Relaxed structures from a DFT study of RuCl2(CO)3 adsorbed on Ru(0001) precovered with 10.1 O per nm²

They can include metastable forms and reference structures, such as a clean host or a free molecule. Learned potentials proposed many of the starting structures, and made any amorphous part.

A slab (C3Cl2O19Ru101), relaxed in rev-vdW-DF2 with the first 50 atoms held:
125
Lattice="13.5531 0 0 -6.7765 11.7373 0 0 0 25" pbc="T T F"
Ru 0 1.565 6
Ru 2.711 1.565 6
Ru 5.421 1.565 6
Ru 8.132 1.565 6
Ru 10.842 1.565 6
Ru -1.355 3.912 6
Ru 1.355 3.912 6
Ru 4.066 3.912 6
Ru 6.777 3.912 6
Ru 9.487 3.912 6
Ru -2.711 6.26 6
Ru 0 6.26 6
Ru 2.711 6.26 6
Ru 5.421 6.26 6
Ru 8.132 6.26 6
Ru -4.066 8.607 6
Ru -1.355 8.607 6
Ru 1.355 8.607 6
Ru 4.066 8.607 6
Ru 6.776 8.607 6
Ru -5.421 10.955 6
Ru -2.711 10.955 6
Ru 0 10.955 6
Ru 2.711 10.955 6
Ru 5.421 10.955 6
Ru 1.355 0.782 8.138
Ru 4.066 0.782 8.138
Ru 6.777 0.782 8.138
Ru 9.487 0.782 8.138
Ru 12.198 0.782 8.138
Ru 0 3.13 8.138
Ru 2.711 3.13 8.138
Ru 5.421 3.13 8.138
Ru 8.132 3.13 8.138
Ru 10.843 3.13 8.138
Ru -1.355 5.477 8.138
Ru 1.355 5.477 8.138
Ru 4.066 5.477 8.138
Ru 6.777 5.477 8.138
Ru 9.487 5.477 8.138
Ru -2.711 7.825 8.138
Ru 0 7.825 8.138
Ru 2.711 7.825 8.138
Ru 5.421 7.825 8.138
Ru 8.132 7.825 8.138
Ru -4.066 10.172 8.138
Ru -1.355 10.172 8.138
Ru 1.355 10.172 8.138
Ru 4.066 10.172 8.138
Ru 6.777 10.172 8.138
Ru -0.02 1.562 10.249
Ru 1.356 3.906 10.249
Ru 9.496 3.914 10.243
Ru -2.705 6.261 10.24
Ru 0.003 6.262 10.245
Ru -4.058 8.592 10.239
Ru 10.857 1.549 10.278
Ru 2.721 1.568 10.296
Ru 5.434 1.578 10.25
Ru 8.152 1.572 10.269
Ru -1.346 3.91 10.334
Ru 4.083 3.894 10.273
Ru 6.765 3.912 10.262
Ru 2.712 6.255 10.339
Ru 5.426 6.27 10.26
Ru 8.135 6.258 10.34
Ru -1.359 8.588 10.309
Ru 1.349 8.608 10.264
Ru 4.067 8.595 10.27
Ru 6.779 8.593 10.268
Ru -5.42 10.947 10.292
Ru 0.019 10.942 10.254
Ru 2.712 10.949 10.306
Ru -2.721 10.956 10.271
Ru 5.426 10.972 10.264
Ru 6.78 0.764 12.266
Ru -1.343 10.15 12.349
Ru 1.447 0.727 12.448
Ru 3.996 0.715 12.447
Ru 9.395 0.762 12.427
Ru 0.006 3.117 12.427
Ru 8.136 3.139 12.393
Ru 10.851 3.147 12.421
Ru 2.721 3.153 12.412
Ru -1.354 5.477 12.43
Ru 1.348 5.474 12.422
Ru 9.485 5.476 12.422
Ru -2.706 7.828 12.402
Ru -0.034 7.813 12.405
Ru 2.72 7.808 12.419
Ru 8.133 7.824 12.425
Ru 4.061 10.172 12.428
Ru 6.774 10.161 12.426
Ru -4.053 10.257 12.425
Ru 1.332 10.254 12.426
Ru 12.227 0.77 12.471
Ru 5.411 3.07 12.511
Ru 4.044 5.479 12.469
Ru 6.802 5.491 12.461
Ru 5.418 7.784 12.504
O 10.781 1.561 13.609
O -4.036 8.668 13.626
O 1.321 8.657 13.589
O 5.507 1.327 13.746
O 0.082 1.551 13.658
O 1.351 3.91 13.668
O 4.022 3.888 13.709
O 6.823 3.878 13.676
O 9.492 3.905 13.667
O 5.422 6.22 13.716
O -2.72 6.271 13.671
O 0.006 6.271 13.68
O 4.005 8.607 13.686
O 6.832 8.605 13.685
O 5.42 10.938 13.675
O -4.047 11.736 13.831
Cl 1.546 11.641 14.679
Cl -1.429 10.148 14.79
Ru 6.084 0.578 15.617
C 6.78 2.262 16.21
C 4.36 0.977 16.303
O 7.201 3.23 16.647
O 3.341 1.227 16.753
C -0.152 11.488 17.236
O 0.151 10.989 18.221

A slab (C3Cl2O19Ru101), relaxed in rev-vdW-DF2 with the first 50 atoms held:
125
Lattice="13.5531 0 0 -6.7765 11.7373 0 0 0 25" pbc="T T F"
Ru 0 1.565 6
Ru 2.711 1.565 6
Ru 5.421 1.565 6
Ru 8.132 1.565 6
Ru 10.842 1.565 6
Ru -1.355 3.912 6
Ru 1.355 3.912 6
Ru 4.066 3.912 6
Ru 6.777 3.912 6
Ru 9.487 3.912 6
Ru -2.711 6.26 6
Ru 0 6.26 6
Ru 2.711 6.26 6
Ru 5.421 6.26 6
Ru 8.132 6.26 6
Ru -4.066 8.607 6
Ru -1.355 8.607 6
Ru 1.355 8.607 6
Ru 4.066 8.607 6
Ru 6.776 8.607 6
Ru -5.421 10.955 6
Ru -2.711 10.955 6
Ru 0 10.955 6
Ru 2.711 10.955 6
Ru 5.421 10.955 6
Ru 1.355 0.782 8.138
Ru 4.066 0.782 8.138
Ru 6.777 0.782 8.138
Ru 9.487 0.782 8.138
Ru 12.198 0.782 8.138
Ru 0 3.13 8.138
Ru 2.711 3.13 8.138
Ru 5.421 3.13 8.138
Ru 8.132 3.13 8.138
Ru 10.843 3.13 8.138
Ru -1.355 5.477 8.138
Ru 1.355 5.477 8.138
Ru 4.066 5.477 8.138
Ru 6.777 5.477 8.138
Ru 9.487 5.477 8.138
Ru -2.711 7.825 8.138
Ru 0 7.825 8.138
Ru 2.711 7.825 8.138
Ru 5.421 7.825 8.138
Ru 8.132 7.825 8.138
Ru -4.066 10.172 8.138
Ru -1.355 10.172 8.138
Ru 1.355 10.172 8.138
Ru 4.066 10.172 8.138
Ru 6.777 10.172 8.138
Ru 10.852 1.547 10.274
Ru -0.015 1.565 10.25
Ru 2.715 1.568 10.29
Ru 5.434 1.579 10.256
Ru 8.155 1.573 10.265
Ru -1.342 3.908 10.3
Ru 1.35 3.905 10.252
Ru 4.083 3.897 10.272
Ru 6.764 3.912 10.256
Ru 9.495 3.921 10.266
Ru -2.706 6.266 10.256
Ru 0.006 6.251 10.279
Ru 2.719 6.269 10.268
Ru 5.424 6.253 10.344
Ru 8.14 6.263 10.291
Ru -4.064 8.59 10.262
Ru -1.369 8.593 10.286
Ru 1.368 8.608 10.279
Ru 4.053 8.595 10.271
Ru 6.793 8.595 10.271
Ru -5.425 10.948 10.288
Ru 0.021 10.944 10.255
Ru 2.71 10.947 10.301
Ru -2.72 10.96 10.269
Ru 5.426 10.974 10.27
Ru 6.794 0.762 12.268
Ru -1.352 10.165 12.338
Ru 1.446 0.728 12.437
Ru 3.984 0.714 12.427
Ru 9.398 0.76 12.421
Ru 2.724 3.131 12.448
Ru 8.136 3.119 12.414
Ru 10.854 3.134 12.407
Ru -0.001 3.152 12.424
Ru -1.305 5.485 12.38
Ru 1.299 5.462 12.432
Ru -2.64 7.835 12.416
Ru -0.056 7.805 12.351
Ru 4.056 10.17 12.424
Ru 6.772 10.163 12.429
Ru -4.053 10.262 12.416
Ru 1.323 10.263 12.427
Ru 12.223 0.776 12.456
Ru 5.419 3.111 12.493
Ru 4.094 5.465 12.467
Ru 6.76 5.488 12.468
Ru 9.528 5.47 12.508
Ru 2.717 7.808 12.456
Ru 5.417 7.798 12.459
Ru 8.119 7.833 12.476
O 0.075 1.566 13.635
O 10.787 1.551 13.605
O 1.227 8.634 13.571
O -3.99 8.691 13.619
O 5.498 1.352 13.707
O 1.309 3.912 13.685
O 4.066 3.889 13.719
O 6.798 3.881 13.684
O 9.529 3.851 13.681
O 2.679 6.234 13.655
O -2.529 6.27 13.689
O 8.105 6.263 13.693
O 4.051 8.617 13.679
O 6.77 8.624 13.689
O 5.416 10.952 13.662
O 2.727 0.011 13.831
Cl 1.516 11.644 14.687
Cl -1.452 10.174 14.778
Ru 6.054 0.61 15.596
C 6.759 2.288 16.192
C 4.325 1.033 16.26
O 7.187 3.25 16.636
O 3.308 1.301 16.704
C -0.207 11.526 17.223
O 0.083 11.028 18.212

A slab (C3Cl2O19Ru101), relaxed in rev-vdW-DF2 with the first 50 atoms held:
125
Lattice="13.5531 0 0 -6.7765 11.7373 0 0 0 25" pbc="T T F"
Ru 0 1.565 6
Ru 2.711 1.565 6
Ru 5.421 1.565 6
Ru 8.132 1.565 6
Ru 10.842 1.565 6
Ru -1.355 3.912 6
Ru 1.355 3.912 6
Ru 4.066 3.912 6
Ru 6.777 3.912 6
Ru 9.487 3.912 6
Ru -2.711 6.26 6
Ru 0 6.26 6
Ru 2.711 6.26 6
Ru 5.421 6.26 6
Ru 8.132 6.26 6
Ru -4.066 8.607 6
Ru -1.355 8.607 6
Ru 1.355 8.607 6
Ru 4.066 8.607 6
Ru 6.776 8.607 6
Ru -5.421 10.955 6
Ru -2.711 10.955 6
Ru 0 10.955 6
Ru 2.711 10.955 6
Ru 5.421 10.955 6
Ru 1.355 0.782 8.138
Ru 4.066 0.782 8.138
Ru 6.777 0.782 8.138
Ru 9.487 0.782 8.138
Ru 12.198 0.782 8.138
Ru 0 3.13 8.138
Ru 2.711 3.13 8.138
Ru 5.421 3.13 8.138
Ru 8.132 3.13 8.138
Ru 10.843 3.13 8.138
Ru -1.355 5.477 8.138
Ru 1.355 5.477 8.138
Ru 4.066 5.477 8.138
Ru 6.777 5.477 8.138
Ru 9.487 5.477 8.138
Ru -2.711 7.825 8.138
Ru 0 7.825 8.138
Ru 2.711 7.825 8.138
Ru 5.421 7.825 8.138
Ru 8.132 7.825 8.138
Ru -4.066 10.172 8.138
Ru -1.355 10.172 8.138
Ru 1.355 10.172 8.138
Ru 4.066 10.172 8.138
Ru 6.777 10.172 8.138
Ru 8.153 1.582 10.246
Ru 6.781 8.566 10.249
Ru 5.417 10.952 10.246
Ru 0.012 1.569 10.267
Ru 2.708 1.564 10.269
Ru 5.427 1.564 10.272
Ru 10.852 1.557 10.302
Ru -1.345 3.9 10.261
Ru 1.34 3.911 10.259
Ru 4.061 3.912 10.281
Ru 6.806 3.928 10.268
Ru 9.485 3.907 10.276
Ru 2.704 6.247 10.261
Ru -2.714 6.256 10.285
Ru 0.008 6.262 10.306
Ru 5.437 6.256 10.274
Ru 8.13 6.261 10.289
Ru -4.061 8.603 10.293
Ru -1.359 8.592 10.253
Ru 1.341 8.601 10.26
Ru 4.062 8.607 10.302
Ru 0.002 10.949 10.285
Ru -5.397 10.975 10.272
Ru -2.707 10.958 10.285
Ru 2.72 10.976 10.256
Ru 6.753 10.178 12.252
Ru 6.731 0.721 12.427
Ru 9.489 0.808 12.393
Ru 0.019 3.06 12.417
Ru 2.787 3.078 12.417
Ru 5.344 3.121 12.416
Ru 10.863 3.083 12.419
Ru 4.057 5.495 12.406
Ru 2.697 7.82 12.425
Ru -2.704 7.893 12.402
Ru 5.399 7.91 12.429
Ru 8.145 7.918 12.446
Ru -4.107 10.126 12.446
Ru 1.362 10.15 12.397
Ru 4.113 10.16 12.405
Ru -1.354 10.261 12.431
Ru 1.264 0.74 12.457
Ru 12.228 0.781 12.454
Ru 8.121 3.099 12.48
Ru 1.381 5.447 12.499
Ru -1.346 5.474 12.501
Ru 6.757 5.48 12.462
Ru 9.496 5.493 12.482
Ru -0.01 7.873 12.519
Ru 4.218 0.872 12.567
O 2.722 0.022 13.581
O 5.395 6.323 13.617
O 8.111 6.348 13.631
O 2.749 10.979 13.586
O 8.099 1.486 13.651
O -1.327 3.795 13.67
O 1.407 3.775 13.653
O 6.689 3.872 13.653
O 9.526 3.861 13.672
O 0.017 6.258 13.697
O 2.772 6.254 13.687
O -2.729 6.352 13.665
O -1.429 8.733 13.69
O 1.401 8.667 13.701
O 4.061 2.445 13.826
O -1.27 11.684 13.829
Cl -5.129 9.245 14.523
Cl 5.055 9.279 14.511
C 11.908 0.891 14.562
Ru 6.599 11.284 14.771
C 0.967 0.948 15.287
O 11.177 1.498 15.255
O 1.593 1.772 15.79
C 6.308 10.976 16.644
O 6.11 10.837 17.765

A slab (C3Cl2O19Ru101), relaxed in rev-vdW-DF2 with the first 50 atoms held:
125
Lattice="13.5531 0 0 -6.7765 11.7373 0 0 0 25" pbc="T T F"
Ru 0 1.565 6
Ru 2.711 1.565 6
Ru 5.421 1.565 6
Ru 8.132 1.565 6
Ru 10.842 1.565 6
Ru -1.355 3.912 6
Ru 1.355 3.912 6
Ru 4.066 3.912 6
Ru 6.777 3.912 6
Ru 9.487 3.912 6
Ru -2.711 6.26 6
Ru 0 6.26 6
Ru 2.711 6.26 6
Ru 5.421 6.26 6
Ru 8.132 6.26 6
Ru -4.066 8.607 6
Ru -1.355 8.607 6
Ru 1.355 8.607 6
Ru 4.066 8.607 6
Ru 6.776 8.607 6
Ru -5.421 10.955 6
Ru -2.711 10.955 6
Ru 0 10.955 6
Ru 2.711 10.955 6
Ru 5.421 10.955 6
Ru 1.355 0.782 8.138
Ru 4.066 0.782 8.138
Ru 6.777 0.782 8.138
Ru 9.487 0.782 8.138
Ru 12.198 0.782 8.138
Ru 0 3.13 8.138
Ru 2.711 3.13 8.138
Ru 5.421 3.13 8.138
Ru 8.132 3.13 8.138
Ru 10.843 3.13 8.138
Ru -1.355 5.477 8.138
Ru 1.355 5.477 8.138
Ru 4.066 5.477 8.138
Ru 6.777 5.477 8.138
Ru 9.487 5.477 8.138
Ru -2.711 7.825 8.138
Ru 0 7.825 8.138
Ru 2.711 7.825 8.138
Ru 5.421 7.825 8.138
Ru 8.132 7.825 8.138
Ru -4.066 10.172 8.138
Ru -1.355 10.172 8.138
Ru 1.355 10.172 8.138
Ru 4.066 10.172 8.138
Ru 6.777 10.172 8.138
Ru -0.006 6.27 10.248
Ru -0.007 1.569 10.255
Ru 2.717 1.558 10.269
Ru 5.439 1.575 10.253
Ru 8.151 1.572 10.267
Ru 10.855 1.559 10.306
Ru -1.349 3.913 10.26
Ru 1.345 3.913 10.308
Ru 4.085 3.895 10.261
Ru 6.761 3.912 10.263
Ru 9.497 3.908 10.258
Ru -2.699 6.255 10.298
Ru 2.718 6.266 10.264
Ru 5.421 6.252 10.343
Ru 8.126 6.267 10.272
Ru -4.068 8.588 10.255
Ru -1.354 8.59 10.28
Ru 1.362 8.605 10.293
Ru 4.06 8.6 10.272
Ru 6.795 8.595 10.27
Ru -5.42 10.95 10.29
Ru 2.717 10.948 10.306
Ru -2.719 10.955 10.268
Ru 0.019 10.95 10.253
Ru 5.428 10.975 10.271
Ru 6.797 0.757 12.274
Ru -1.338 10.156 12.336
Ru 3.999 0.709 12.418
Ru 1.459 0.76 12.441
Ru 9.401 0.752 12.421
Ru 0.08 3.106 12.423
Ru 2.691 3.147 12.368
Ru 8.132 3.123 12.431
Ru -1.356 5.514 12.437
Ru 1.338 5.462 12.441
Ru 9.521 5.473 12.433
Ru -2.665 7.812 12.364
Ru -0.086 7.812 12.42
Ru 4.067 10.175 12.438
Ru 6.781 10.159 12.432
Ru -4.054 10.268 12.419
Ru 1.332 10.259 12.412
Ru 12.247 0.756 12.479
Ru 5.421 3.105 12.494
Ru 10.833 3.15 12.456
Ru 4.071 5.457 12.45
Ru 6.744 5.478 12.466
Ru 2.748 7.812 12.467
Ru 5.429 7.797 12.461
Ru 8.138 7.824 12.459
O 10.776 1.515 13.604
O -1.287 3.931 13.639
O -3.942 8.646 13.602
O 1.285 8.685 13.572
O 5.492 1.357 13.703
O 0.135 1.56 13.682
O 3.972 3.852 13.685
O 6.776 3.889 13.698
O 9.486 3.913 13.686
O 2.722 6.208 13.678
O 8.153 6.248 13.657
O -0.034 6.276 13.702
O 4.075 8.62 13.692
O 6.796 8.61 13.683
O 5.437 10.936 13.685
O 2.739 0.008 13.824
Cl 1.509 11.675 14.683
Cl -1.444 10.18 14.781
Ru 6.049 0.622 15.596
C 6.746 2.304 16.195
C 4.319 1.033 16.264
O 7.168 3.265 16.646
O 3.301 1.294 16.711
C -0.206 11.541 17.222
O 0.092 11.043 18.209

A slab (C3Cl2O19Ru101), relaxed in rev-vdW-DF2 with the first 50 atoms held:
125
Lattice="13.5531 0 0 -6.7765 11.7373 0 0 0 25" pbc="T T F"
Ru 0 1.565 6
Ru 2.711 1.565 6
Ru 5.421 1.565 6
Ru 8.132 1.565 6
Ru 10.842 1.565 6
Ru -1.355 3.912 6
Ru 1.355 3.912 6
Ru 4.066 3.912 6
Ru 6.777 3.912 6
Ru 9.487 3.912 6
Ru -2.711 6.26 6
Ru 0 6.26 6
Ru 2.711 6.26 6
Ru 5.421 6.26 6
Ru 8.132 6.26 6
Ru -4.066 8.607 6
Ru -1.355 8.607 6
Ru 1.355 8.607 6
Ru 4.066 8.607 6
Ru 6.776 8.607 6
Ru -5.421 10.955 6
Ru -2.711 10.955 6
Ru 0 10.955 6
Ru 2.711 10.955 6
Ru 5.421 10.955 6
Ru 1.355 0.782 8.138
Ru 4.066 0.782 8.138
Ru 6.777 0.782 8.138
Ru 9.487 0.782 8.138
Ru 12.198 0.782 8.138
Ru 0 3.13 8.138
Ru 2.711 3.13 8.138
Ru 5.421 3.13 8.138
Ru 8.132 3.13 8.138
Ru 10.843 3.13 8.138
Ru -1.355 5.477 8.138
Ru 1.355 5.477 8.138
Ru 4.066 5.477 8.138
Ru 6.777 5.477 8.138
Ru 9.487 5.477 8.138
Ru -2.711 7.825 8.138
Ru 0 7.825 8.138
Ru 2.711 7.825 8.138
Ru 5.421 7.825 8.138
Ru 8.132 7.825 8.138
Ru -4.066 10.172 8.138
Ru -1.355 10.172 8.138
Ru 1.355 10.172 8.138
Ru 4.066 10.172 8.138
Ru 6.777 10.172 8.138
Ru 2.723 6.267 10.248
Ru 1.359 8.597 10.232
Ru -2.69 10.97 10.249
Ru 5.41 10.962 10.241
Ru -0.007 1.55 10.276
Ru 2.732 1.553 10.268
Ru 5.41 1.561 10.284
Ru 8.138 1.554 10.252
Ru 10.851 1.567 10.269
Ru -1.35 3.918 10.252
Ru 1.349 3.888 10.27
Ru 4.077 3.907 10.308
Ru 6.769 3.926 10.286
Ru -2.713 6.245 10.257
Ru 8.129 6.23 10.251
Ru -0.022 6.274 10.302
Ru 5.448 6.26 10.263
Ru -4.049 8.6 10.302
Ru -1.342 8.617 10.258
Ru 4.069 8.604 10.265
Ru 6.78 8.613 10.274
Ru -0.007 10.943 10.312
Ru -5.425 10.957 10.293
Ru 2.711 10.957 10.278
Ru 9.49 3.922 10.351
Ru 1.401 5.45 12.312
Ru 2.713 7.867 12.344
Ru 6.804 0.719 12.444
Ru 1.352 0.817 12.41
Ru 9.456 0.75 12.418
Ru -0.01 3.156 12.438
Ru -1.322 5.458 12.43
Ru 3.957 5.474 12.418
Ru 9.483 5.491 12.439
Ru -2.665 7.809 12.416
Ru 0.029 7.824 12.43
Ru 5.36 7.824 12.355
Ru 8.138 7.922 12.445
Ru 4.093 10.136 12.351
Ru 6.849 10.095 12.446
Ru -1.375 10.175 12.429
Ru 1.393 10.209 12.383
Ru 12.195 0.738 12.48
Ru 4.057 0.769 12.47
Ru 5.424 3.136 12.485
Ru 8.162 3.139 12.457
Ru 2.7 3.249 12.456
Ru 10.825 3.151 12.452
Ru 6.786 5.485 12.482
Ru -4.157 10.118 12.451
O 2.693 1.638 13.626
O 5.312 6.334 13.616
O 1.46 8.649 13.643
O 5.454 1.519 13.658
O 8.146 1.514 13.683
O 10.783 1.544 13.653
O 0.028 1.554 13.661
O -1.324 3.942 13.698
O 6.813 3.908 13.689
O -2.69 6.251 13.66
O 8.156 6.35 13.661
O -1.32 8.609 13.671
O 5.402 10.799 13.653
O -2.776 10.893 13.662
O 2.6 4.84 13.846
O 8.123 9.384 13.837
Cl 4.541 3.692 15.803
Cl 1.223 3.065 15.945
Ru 2.577 5.023 15.988
C 0.925 5.983 16.004
O -0.08 6.532 16.021
C 3.64 6.612 16.015
O 4.233 7.59 16.105
C 2.611 4.937 17.86
O 2.637 4.854 19.001
